Simulation summary

| compound | space group | system | method | mean density of states in a window of roughly ±0.2 eV centred on EF [states/eV per atom] |
|---|---|---|---|---|
| ZrMoN2 | P-6m2 | (11-20) surface, 3.7 Å film | DFT (PBE) | 0.653 |
| MgAl2 | P-3m1 | (0001) surface, 21.5 Å film | rSCAN | 0.412 |